We ran transition-state theory on RPBE//r2SCAN+rVV10 on the ligand transfer F* + SiCl2(CH3)2 → Cl* + SiFCl(CH3)2, which hands Cl to a top Si atom (originally bonded to 3 O and 1 F) on amorphous SiO2 with 4.1 F per nm² (1.45 nm² cell) (remark: r2SCAN+rVV10 missed its lab check on barriers; one patch of a glass that a learned potential made) and found that its log10 of the reaction rate per free site (s⁻¹) from the gas at 1 Torr and 150 °C is -27.7, its log10 of the reaction rate per free site (s⁻¹) from the gas at 1 Torr and 250 °C is -22.4 and its log10 of the reaction rate per free site (s⁻¹) from the gas at 1 Torr and 350 °C is -18.7.
We ran transition-state theory on r2SCAN+rVV10 on the etch step (*Ge)(*Si)(*SiCl)SiCl + HCl(g) → (*Ge)(*SiCl)SiCl2 + *SiH (HCl breaking the Si-Si back bond; Ge in place of one of the site's Si neighbours) on Si(100)-(2×1), with one Cl on each dimer atom (1.18 nm² cell) (remark: this method missed its lab check on barriers; a higher saddle may lie on the way) and found that its log10 of the reaction rate per free site in s⁻¹ from the gas phase at 1 Torr and 25 °C is -22.2, its log10 of the reaction rate per free site in s⁻¹ from the gas phase at 1 Torr and 250 °C is -11.5, its log10 of the reaction rate per free site in s⁻¹ from the gas phase at 1 Torr and 600 °C is -5.6, its log10 of the rate constant in s⁻¹ for reaction from the adsorbed state at 25 °C is -16.6 and its log10 of the rate constant in s⁻¹ for reaction from the adsorbed state at 250 °C is -5.0.
We ran transition-state theory on RPBE//r2SCAN+rVV10 on the etch step (*Ge)(*GeH)(*Si)SiH + H2O(g) → (*GeH)(*Si)SiH(OH) + *GeH (H2O breaking the Si-Ge back bond) on Si0.5Ge0.5(100)-2×1 with one H saturating the dangling bond of each dimer atom (reactant geometry at Si: r(Si–H) = 1.49, r(Si–Si) = 2.36, r(Si–Ge) = 2.40 and 2.45 Å, scissile bond 2.40 Å, A_cell = 1.22 nm²) (remark: r2SCAN+rVV10 missed its lab check on barriers; one random arrangement of the alloy) and found that its log10 of the reaction rate per free site in s⁻¹ from the gas phase at 1 Torr and 25 °C is -23.5, its log10 of the reaction rate per free site in s⁻¹ from the gas phase at 1 Torr and 250 °C is -12.5 and its log10 of the reaction rate per free site in s⁻¹ from the gas phase at 1 Torr and 600 °C is -6.5.